DFT results

Compound & Case & Theory & Remark & Result \\
\hline
Ge-Si bond-breaking step in wet etching of SiGe (modeled by the GeH(SiH$_3$)(OH)-SiH$_3$ cluster) by liquid water & 3 further explicit waters, in pure water, an alternative to the lowest path found, direct path with no adduct & LC-ωPBE-D3(BJ)/SMD//B3LYP-D4 & this method missed its lab check; rough, as a constrained structure stands in for a saddle; ωB97M-V's barriers for Ge and SiGe are far above those from measured etch rates & maximum Gibbs energy rise from the reactants or any minimum to a later transition state at 25 °C 178.5 kJ/mol \\
the aqueous cleavage of the Ge-O bond of Ge(OH)3-OGeH3 (a cluster model of GeO2) by HF with H3O⁺ & 3 further explicit waters, etchant at 1 mol/L, its parts already together, an alternative to the lowest path found, associative path & ωB97M-V/C-PCM//B3LYP-D4 & this method missed its lab check & maximum Gibbs energy rise from the reactants or any minimum to a later transition state at 25 °C 47.3 kJ/mol \\
reaction of the OH⁻ anion with Ge(SiH$_3$)$_2$(OH)–SiH$_3$ (model compound for SiGe) that cleaves the Ge–Si linkage in water & 3 further explicit waters, etchant at 1 mol/L, an alternative to the lowest path found, associative path & LC-ωPBE-D3(BJ)/SMD//B3LYP-D4 & this method missed its lab check; rough, as a constrained structure stands in for a saddle; ωB97M-V's barriers for Ge and SiGe are far above those from measured etch rates & maximum Gibbs energy rise from the reactants or any minimum to a later transition state at 25 °C 103.6 kJ/mol \\
zirconium silicate model compound Si(OH)$_3$-OZr(OH)$_3$ undergoing H$_3$PO$_4$-facilitated Si–O hydrolysis in water & 3 further explicit waters, etchant at 1 mol/L, associative path & r2SCAN-D4/SMD//B3LYP-D4 & this method missed its lab check; the metal has fewer neighbors than in many solids, so may react far more easily than its film; the metal may hold too few waters; forms with a further bridge, which can be much lower, were left out & maximum Gibbs energy rise from the reactants or any minimum to a later transition state at 25 °C 85.5 kJ/mol; decadic logarithm of the Eyring–Polanyi rate per bond in s⁻¹ at 25 °C with etchant at 1 mol dm⁻³ -2.2 \\